First-principles data

WC gives Al$_{10}$WNb in #149 (-0.75% equibiaxial strain in (0001)) (remark: doubtful) a density of states within about 0.4 eV of the Fermi level of 0.306 states/eV per atom. PBE predicts that ordered Ni$_2$Si$_{0.25}$Ge$_{0.75}$ in #187 (under 12 GPa pressure) has a density of states within about 0.4 eV of the Fermi level of 0.523 states/eV per atom. r²SCAN gives Co$_5$Ru$_3$Si$_8$ in #8 a density of states within about 0.4 eV of the Fermi level of 0.377 states/eV per atom, a spin polarisation near the Fermi level of -8.53 % and a largest spin moment on one atom of 0.584 μB. PBEsol predicts that Ta$_2$HfC$_3$ in #12 (uniaxial strain ε = -3% along [010]) has a density of states within about 0.4 eV of the Fermi level of 0.270 states/eV per atom.